a-InGaZnO4, O atom (neighbours Ga at 1.85 Å (which has 4 O), Ga at 1.86 Å (3 O), Zn at 1.98 Å (4 O); 2.42 Å from the defect) at an O vacancy (charge +1; the missing O was bonded to 2 Ga and 2 Zn; nearest metals Ga at 1.6 Å, Zn at 1.9 Å, Zn at 2.4 Å, Ga at 2.4 Å and Zn at 3.5 Å)
functional: r²SCAN
remark: not checked against measurements; a learned potential made the glass; this form is never the stable one in HSE06
¹⁷O isotropic hyperfine coupling constant: -41.1 MHz
¹⁷O hyperfine tensor eigenvalue closest to zero: -30.1 MHz
¹⁷O HFC tensor principal value of intermediate magnitude: -30.7 MHz
oxygen-17 principal hyperfine parameter A of largest magnitude: -62.5 MHz

amorphous oxide of In and Ga in the atomic ratio 1:1, O atom (neighbours Ga at 1.94 Å (which has 5 O), In at 2.10 Å (4 O), In at 2.24 Å (6 O), In at 2.27 Å (6 O); 3.38 Å from the defect) at an O vacancy (charge +1; the missing O was bonded to 1 In and 2 Ga; nearest metals Ga at 1.7 Å, In at 1.9 Å, Ga at 2.5 Å, Ga at 3.3 Å and In at 3.4 Å)
functional: LAK on r2SCAN geometries
remark: not checked against measurements; a learned potential made the glass; this form is never the stable one in HSE06
¹⁷O isotropic hyperfine coupling constant: -24.1 MHz
¹⁷O hyperfine tensor eigenvalue closest to zero: -15.1 MHz
¹⁷O HFC tensor principal value of intermediate magnitude: -15.2 MHz
oxygen-17 principal hyperfine parameter A of largest magnitude: -42.1 MHz

amorphous In-Ga-Zn-O (In:Ga:Zn = 1:4:1), O atom (neighbours Ga at 1.82 Å (which has 4 O), Ga at 1.94 Å (5 O), Ga at 1.95 Å (4 O); 4.22 Å from the defect) at an O vacancy holding one H (charge 0; as H on metal; the missing O was bonded to 1 In and 3 Ga; nearest metals Ga at 1.8 Å, Ga at 2.0 Å, Ga at 2.4 Å, In at 2.5 Å and Ga at 3.3 Å)
functional: HSE06 on r2SCAN geometries
remark: not checked against measurements; a learned potential made the glass; this form is never the stable one in HSE06
¹⁷O isotropic hyperfine coupling constant: -80.0 MHz
¹⁷O hyperfine tensor eigenvalue closest to zero: -68.0 MHz
¹⁷O HFC tensor principal value of intermediate magnitude: -68.0 MHz
oxygen-17 principal hyperfine parameter A of largest magnitude: -104 MHz

amorphous oxide of In and Ga in the atomic ratio 1:5, O atom (neighbours Ga at 1.89 Å (which has 4 O), Ga at 2.02 Å (4 O), Ga at 2.10 Å (6 O), In at 2.26 Å (5 O); 2.62 Å from the defect) at an O vacancy (charge +1; the missing O was bonded to 1 In and 2 Ga; nearest metals Ga at 1.9 Å, In at 2.2 Å, Ga at 2.4 Å, Ga at 3.4 Å and Ga at 3.7 Å)
functional: LAK on r2SCAN geometries
remark: not checked against measurements; a learned potential made the glass; this form is never the stable one in HSE06
¹⁷O isotropic hyperfine coupling constant: -109 MHz
¹⁷O hyperfine tensor eigenvalue closest to zero: -94.0 MHz
¹⁷O HFC tensor principal value of intermediate magnitude: -95.0 MHz
oxygen-17 principal hyperfine parameter A of largest magnitude: -138 MHz

amorphous In-Ga-Zn-O (In:Ga:Zn = 2:1:3), O atom (neighbours Zn at 1.91 Å (which has 5 O), Zn at 2.01 Å (4 O), Zn at 2.04 Å (5 O), Zn at 2.09 Å (4 O); 2.38 Å from the defect) at interstitial H (charge 0; as H on metal; nearest metals Zn at 1.8 Å, Zn at 1.9 Å, Zn at 2.6 Å, Ga at 2.6 Å and Zn at 3.0 Å)
functional: LAK on r2SCAN geometries
remark: a learned potential made the glass; the structure isn't a minimum in HSE06; this form is never the stable one in HSE06
¹⁷O isotropic hyperfine coupling constant: -59.7 MHz
¹⁷O hyperfine tensor eigenvalue closest to zero: -42.6 MHz
¹⁷O HFC tensor principal value of intermediate magnitude: -42.7 MHz
oxygen-17 principal hyperfine parameter A of largest magnitude: -94.0 MHz

amorphous In-Ga-Zn-O (In:Ga:Zn = 1:3:2), O atom (neighbours Ga at 1.86 Å (which has 3 O), Ga at 1.89 Å (4 O), In at 2.24 Å (5 O); 3.12 Å from the defect) at an O vacancy (charge +1; the missing O was bonded to 1 In, 1 Ga and 1 Zn; nearest metals Ga at 1.7 Å, Zn at 2.0 Å, In at 2.5 Å, Ga at 3.1 Å and In at 3.5 Å)
functional: LAK on r2SCAN geometries
remark: not checked against measurements; a learned potential made the glass; this form is never the stable one in HSE06
¹⁷O isotropic hyperfine coupling constant: -51.5 MHz
¹⁷O hyperfine tensor eigenvalue closest to zero: -37.5 MHz
¹⁷O HFC tensor principal value of intermediate magnitude: -38.0 MHz
oxygen-17 principal hyperfine parameter A of largest magnitude: -78.9 MHz

amorphous In-Ga-Zn oxide (In:Ga:Zn = 1:3:6), O atom (neighbours Ga at 1.80 Å (which has 3 O), Ga at 1.89 Å (4 O), Zn at 2.13 Å (4 O); 2.6 Å from the defect) at an O vacancy (charge +1; the missing O was bonded to 1 Ga and 3 Zn; nearest metals Ga at 1.8 Å, Zn at 1.9 Å, Zn at 2.1 Å, Zn at 2.6 Å and Ga at 3.1 Å)
functional: r²SCAN
remark: not checked against measurements; a learned potential made the glass; this form is never the stable one in HSE06
¹⁷O isotropic hyperfine coupling constant: -98.0 MHz
¹⁷O hyperfine tensor eigenvalue closest to zero: -82.0 MHz
¹⁷O HFC tensor principal value of intermediate magnitude: -82.0 MHz
oxygen-17 principal hyperfine parameter A of largest magnitude: -129 MHz

amorphous Ga-Zn oxide (Ga:Zn = 2:1), O atom (neighbours Ga at 1.86 Å (which has 3 O), Ga at 1.88 Å (4 O), Ga at 1.89 Å (4 O); 5.42 Å from the defect) at an O vacancy holding one H (charge 0; as H on metal; the missing O was bonded to 2 Ga and 1 Zn; nearest metals Ga at 1.9 Å, Ga at 2.0 Å, Zn at 2.1 Å, Ga at 2.6 Å and Zn at 3.1 Å)
functional: LAK on r2SCAN geometries
remark: not checked against measurements; a learned potential made the glass; this form is never the stable one in HSE06
¹⁷O isotropic hyperfine coupling constant: -65.9 MHz
¹⁷O hyperfine tensor eigenvalue closest to zero: -56.9 MHz
¹⁷O HFC tensor principal value of intermediate magnitude: -57.4 MHz
oxygen-17 principal hyperfine parameter A of largest magnitude: -83.5 MHz

amorphous In-Ga-Zn-O (In:Ga:Zn = 2:1:2), O atom (neighbours Zn at 1.95 Å (which has 4 O), In at 2.17 Å (5 O), In at 2.23 Å (6 O), In at 2.23 Å (4 O); 3.13 Å from the defect) at an O vacancy holding one H (charge 0; as H on metal; the missing O was bonded to 2 In and 1 Zn; nearest metals Zn at 1.8 Å, In at 2.1 Å, In at 2.4 Å, Zn at 2.9 Å and Ga at 3.6 Å)
functional: HSE06 on r2SCAN geometries
remark: not checked against measurements; a learned potential made the glass; this form is never the stable one in HSE06
¹⁷O isotropic hyperfine coupling constant: -45.3 MHz
¹⁷O hyperfine tensor eigenvalue closest to zero: -33.4 MHz
¹⁷O HFC tensor principal value of intermediate magnitude: -33.5 MHz
oxygen-17 principal hyperfine parameter A of largest magnitude: -68.9 MHz

amorphous oxide of Ga and Zn in the atomic ratio 1:2, O atom (neighbours Ga at 1.86 Å (which has 3 O), Zn at 1.92 Å (4 O), Zn at 2.01 Å (5 O), Zn at 2.07 Å (4 O); 2.94 Å from the defect) at an O vacancy (charge +1; the missing O was bonded to 1 Ga and 2 Zn; nearest metals Ga at 1.9 Å, Zn at 2.2 Å, Zn at 2.3 Å, Zn at 3.3 Å and Zn at 3.4 Å)
functional: r²SCAN
remark: not checked against measurements; a learned potential made the glass; this form is never the stable one in HSE06
¹⁷O isotropic hyperfine coupling constant: -53.4 MHz
¹⁷O hyperfine tensor eigenvalue closest to zero: -44.6 MHz
¹⁷O HFC tensor principal value of intermediate magnitude: -44.7 MHz
oxygen-17 principal hyperfine parameter A of largest magnitude: -71.0 MHz

amorphous oxide of In and Zn in the atomic ratio 1:1, O atom (neighbours Zn at 1.97 Å (which has 4 O), In at 2.05 Å (5 O), In at 2.11 Å (6 O); 2.39 Å from the defect) at interstitial H (charge 0; as H on metal; nearest metals Zn at 1.8 Å, Zn at 1.8 Å, In at 2.9 Å, In at 3.0 Å and Zn at 3.2 Å)
functional: LAK on r2SCAN geometries
remark: a learned potential made the glass; the structure isn't a minimum in HSE06; this form is never the stable one in HSE06
¹⁷O isotropic hyperfine coupling constant: -33.9 MHz
¹⁷O hyperfine tensor eigenvalue closest to zero: -10.9 MHz
¹⁷O HFC tensor principal value of intermediate magnitude: -11.5 MHz
oxygen-17 principal hyperfine parameter A of largest magnitude: -79.5 MHz

amorphous In-Ga-Zn-O (In:Ga:Zn = 3:1:2), O atom (neighbours Zn at 1.99 Å (which has 4 O), Zn at 2.01 Å (5 O), In at 2.08 Å (6 O), Zn at 2.10 Å (5 O); H at 2.04 Å; 2.04 Å from the defect) at interstitial H (charge 0; as H on metal; nearest metals Zn at 1.7 Å, Zn at 1.9 Å, Zn at 2.7 Å, In at 3.0 Å and Zn at 3.1 Å)
functional: r²SCAN
remark: a learned potential made the glass; the structure isn't a minimum in HSE06; this form is never the stable one in HSE06
¹⁷O isotropic hyperfine coupling constant: -74.0 MHz
¹⁷O hyperfine tensor eigenvalue closest to zero: -55.0 MHz
¹⁷O HFC tensor principal value of intermediate magnitude: -55.0 MHz
oxygen-17 principal hyperfine parameter A of largest magnitude: -113 MHz

amorphous oxide of Ga and Zn in the atomic ratio 5:1, O atom (neighbours Ga at 1.84 Å (which has 4 O), Ga at 1.87 Å (5 O), Ga at 1.96 Å (3 O); 2.93 Å from the defect) at an O vacancy holding one H (charge 0; as H on metal; the missing O was bonded to 3 Ga; nearest metals Ga at 1.8 Å, Ga at 2.0 Å, Ga at 2.1 Å, Ga at 3.2 Å and Ga at 3.4 Å)
functional: r²SCAN
remark: not checked against measurements; a learned potential made the glass; it may ionize in a larger cell; this form is never the stable one in HSE06
¹⁷O isotropic hyperfine coupling constant: -131 MHz
¹⁷O hyperfine tensor eigenvalue closest to zero: -124 MHz
¹⁷O HFC tensor principal value of intermediate magnitude: -125 MHz
oxygen-17 principal hyperfine parameter A of largest magnitude: -144 MHz

amorphous In-Zn oxide (In:Zn = 1:5), O atom (neighbours Zn at 2.02 Å (which has 4 O), Zn at 2.11 Å (3 O), In at 2.21 Å (5 O), In at 2.29 Å (5 O); 2.33 Å from the defect) at an O vacancy (charge +1; the missing O was bonded to 1 In and 3 Zn; nearest metals Zn at 1.7 Å, Zn at 2.3 Å, Zn at 2.4 Å, In at 2.6 Å and Zn at 3.3 Å)
functional: LAK on r2SCAN geometries
remark: not checked against measurements; a learned potential made the glass; this form is never the stable one in HSE06
¹⁷O isotropic hyperfine coupling constant: -87.0 MHz
¹⁷O hyperfine tensor eigenvalue closest to zero: -71.0 MHz
¹⁷O HFC tensor principal value of intermediate magnitude: -72.0 MHz
oxygen-17 principal hyperfine parameter A of largest magnitude: -118 MHz

amorphous oxide of Ga and Zn in the atomic ratio 1:5, O atom (neighbours Ga at 1.81 Å (which has 3 O), Zn at 2.00 Å (4 O), Zn at 2.01 Å (4 O), Zn at 2.16 Å (4 O); 2.85 Å from the defect) at an O vacancy (charge +1; the missing O was bonded to 2 Ga and 1 Zn; nearest metals Ga at 1.6 Å, Zn at 1.8 Å, Ga at 2.1 Å, Zn at 3.4 Å and Zn at 3.4 Å)
functional: LAK on r2SCAN geometries
remark: not checked against measurements; a learned potential made the glass; this form is never the stable one in HSE06
¹⁷O isotropic hyperfine coupling constant: -28.6 MHz
¹⁷O hyperfine tensor eigenvalue closest to zero: -15.8 MHz
¹⁷O HFC tensor principal value of intermediate magnitude: -16.1 MHz
oxygen-17 principal hyperfine parameter A of largest magnitude: -53.8 MHz

amorphous In2O3, O atom (neighbours In at 2.06 Å (which has 5 O), In at 2.09 Å (5 O), In at 2.13 Å (6 O); 2.43 Å from the defect) at an O vacancy (charge +1; the missing O was bonded to 4 In; nearest metals In at 1.9 Å, In at 2.2 Å, In at 2.3 Å, In at 2.6 Å and In at 3.6 Å)
functional: HSE06 on r2SCAN geometries
remark: not checked against measurements; a learned potential made the glass; it may ionize in a larger cell; this form is never the stable one in HSE06
¹⁷O isotropic hyperfine coupling constant: -42.4 MHz
¹⁷O hyperfine tensor eigenvalue closest to zero: -36.7 MHz
¹⁷O HFC tensor principal value of intermediate magnitude: -37.0 MHz
oxygen-17 principal hyperfine parameter A of largest magnitude: -53.6 MHz

amorphous oxide of In and Zn in the atomic ratio 1:2, O atom (neighbours Zn at 1.92 Å (which has 4 O), In at 2.06 Å (4 O), In at 2.16 Å (6 O), Zn at 2.22 Å (5 O); 2.39 Å from the defect) at interstitial H (charge 0; as H on metal; nearest metals Zn at 1.7 Å, In at 2.0 Å, Zn at 2.3 Å, In at 2.8 Å and In at 2.9 Å)
functional: r²SCAN
remark: a learned potential made the glass; the structure isn't a minimum in HSE06; this form is never the stable one in HSE06
¹⁷O isotropic hyperfine coupling constant: -21.7 MHz
¹⁷O hyperfine tensor eigenvalue closest to zero: -2.4 MHz
¹⁷O HFC tensor principal value of intermediate magnitude: -2.4 MHz
oxygen-17 principal hyperfine parameter A of largest magnitude: -60.2 MHz

amorphous In-Ga-Zn-O (In:Ga:Zn = 1:2:1), O atom (neighbours Ga at 1.86 Å (which has 3 O), Ga at 1.97 Å (5 O), In at 2.13 Å (5 O); 2.78 Å from the defect) at an O vacancy (charge +1; the missing O was bonded to 2 Ga and 1 Zn; nearest metals Zn at 1.8 Å, Ga at 1.8 Å, Ga at 2.9 Å, Ga at 3.2 Å and Ga at 3.2 Å)
functional: HSE06 on r2SCAN geometries
remark: not checked against measurements; a learned potential made the glass; this form is never the stable one in HSE06
¹⁷O isotropic hyperfine coupling constant: -34.8 MHz
¹⁷O hyperfine tensor eigenvalue closest to zero: -26.3 MHz
¹⁷O HFC tensor principal value of intermediate magnitude: -26.7 MHz
oxygen-17 principal hyperfine parameter A of largest magnitude: -51.4 MHz

amorphous In-Ga-Zn oxide (In:Ga:Zn = 2:1:1), O atom (neighbours Ga at 1.90 Å (which has 4 O), In at 2.11 Å (4 O), In at 2.17 Å (5 O); 2.44 Å from the defect) at an O vacancy (charge +1; the missing O was bonded to 3 In and 1 Zn; nearest metals In at 2.1 Å, Zn at 2.2 Å, In at 2.3 Å, In at 2.5 Å and Ga at 3.3 Å)
functional: LAK on r2SCAN geometries
remark: not checked against measurements; a learned potential made the glass; it may ionize in a larger cell; this form is never the stable one in HSE06
¹⁷O isotropic hyperfine coupling constant: -96.0 MHz
¹⁷O hyperfine tensor eigenvalue closest to zero: -91.0 MHz
¹⁷O HFC tensor principal value of intermediate magnitude: -91.0 MHz
oxygen-17 principal hyperfine parameter A of largest magnitude: -107 MHz

amorphous In-Zn oxide (In:Zn = 1:3), O atom (neighbours Zn at 2.01 Å (which has 4 O), Zn at 2.03 Å (4 O), Zn at 2.06 Å (5 O), In at 2.24 Å (4 O), Zn at 2.29 Å (5 O); 3.38 Å from the defect) at an O vacancy (charge +1; the missing O was bonded to 2 In and 2 Zn; nearest metals In at 1.8 Å, Zn at 2.3 Å, In at 2.6 Å, Zn at 3.2 Å and Zn at 3.3 Å)
functional: LAK on r2SCAN geometries
remark: not checked against measurements; a learned potential made the glass; it may ionize in a larger cell; this form is never the stable one in HSE06
¹⁷O isotropic hyperfine coupling constant: -38.7 MHz
¹⁷O hyperfine tensor eigenvalue closest to zero: -31.6 MHz
¹⁷O HFC tensor principal value of intermediate magnitude: -31.8 MHz
oxygen-17 principal hyperfine parameter A of largest magnitude: -52.7 MHz

amorphous oxide of Ga and Zn in the atomic ratio 1:1, O atom (neighbours Ga at 1.80 Å (which has 4 O), Ga at 1.86 Å (3 O), Zn at 2.03 Å (5 O); 3.07 Å from the defect) at an O vacancy (charge +1; the missing O was bonded to 2 Ga and 1 Zn; nearest metals Ga at 1.7 Å, Ga at 2.9 Å, Zn at 3.0 Å, Ga at 3.0 Å and Ga at 3.7 Å)
functional: LAK on r2SCAN geometries
remark: not checked against measurements; a learned potential made the glass; this form is never the stable one in HSE06
¹⁷O isotropic hyperfine coupling constant: -53.6 MHz
¹⁷O hyperfine tensor eigenvalue closest to zero: -44.2 MHz
¹⁷O HFC tensor principal value of intermediate magnitude: -44.4 MHz
oxygen-17 principal hyperfine parameter A of largest magnitude: -72.3 MHz

amorphous In-Ga-Zn-O (In:Ga:Zn = 3:1:1), O atom (neighbours Zn at 1.91 Å (which has 4 O), Zn at 1.99 Å (4 O), Zn at 2.08 Å (4 O), In at 2.27 Å (6 O); 2.49 Å from the defect) at an O vacancy holding two H (charge +1; as two H on metals; the missing O was bonded to 1 In and 3 Zn; nearest metals Zn at 2.0 Å, Zn at 2.1 Å, In at 2.2 Å, Zn at 2.8 Å and Zn at 3.3 Å)
functional: r²SCAN
remark: a learned potential made the glass; the structure isn't a minimum in HSE06; this form is never the stable one in HSE06
¹⁷O isotropic hyperfine coupling constant: -17.4 MHz
¹⁷O hyperfine tensor eigenvalue closest to zero: 4.5 MHz
¹⁷O HFC tensor principal value of intermediate magnitude: 4.9 MHz
oxygen-17 principal hyperfine parameter A of largest magnitude: -61.6 MHz

amorphous In-Ga-Zn oxide (In:Ga:Zn = 1:1:2), O atom (neighbours Ga at 1.89 Å (which has 4 O), Zn at 1.97 Å (3 O), Zn at 2.13 Å (4 O), In at 2.60 Å (6 O); 3.42 Å from the defect) at an O vacancy (charge +1; the missing O was bonded to 1 In, 1 Ga and 2 Zn; nearest metals Zn at 1.9 Å, Zn at 1.9 Å, In at 2.2 Å, Ga at 2.9 Å and Ga at 3.6 Å)
functional: LAK on r2SCAN geometries
remark: not checked against measurements; a learned potential made the glass; it may ionize in a larger cell; this form is never the stable one in HSE06
¹⁷O isotropic hyperfine coupling constant: -30.7 MHz
¹⁷O hyperfine tensor eigenvalue closest to zero: -22.6 MHz
¹⁷O HFC tensor principal value of intermediate magnitude: -22.9 MHz
oxygen-17 principal hyperfine parameter A of largest magnitude: -46.4 MHz

amorphous oxide of In and Ga in the atomic ratio 2:1, O atom (neighbours Ga at 1.89 Å (which has 4 O), In at 2.16 Å (5 O), In at 2.31 Å (6 O), In at 2.35 Å (6 O); 2.71 Å from the defect) at an O vacancy (charge +1; the missing O was bonded to 1 In and 2 Ga; nearest metals Ga at 2.0 Å, In at 2.1 Å, Ga at 2.6 Å, Ga at 2.9 Å and In at 3.6 Å)
functional: LAK on r2SCAN geometries
remark: not checked against measurements; a learned potential made the glass; the structure isn't a minimum in HSE06; it may ionize in a larger cell; this form is never the stable one in HSE06
¹⁷O isotropic hyperfine coupling constant: -50.4 MHz
¹⁷O hyperfine tensor eigenvalue closest to zero: -44.6 MHz
¹⁷O HFC tensor principal value of intermediate magnitude: -44.7 MHz
oxygen-17 principal hyperfine parameter A of largest magnitude: -61.9 MHz